Simulation summary

Formula & System & Functional & Remark & d_avg of the bonds involved in the stretching mode [Å] & Bond-parallel Cartesian force constant k∥ between the two bonded atoms [eV/Å²] \\
\hline
a-SiO2 terminated by OH at an areal density of 4.1 nm⁻² & band of the antisymmetric C-H stretch of CH2 bonded to C and N (the lower in wavenumber of 2 such; one mode per cell) at the reacting site before the step O-H* + (O)2Hf(NEtMe)2* → (O)3Hf(NEtMe)* + HNEtMe (earlier: Hf(NEtMe)4 binds at O-H and loses NEtMe as HNEtMe, then the grafted group loses NEtMe as HNEtMe to another O-H), A_cell = 1.5 nm² & r2SCAN+rVV10 & one small patch, and a learned potential made the glass & 1.102 & 27.2 \\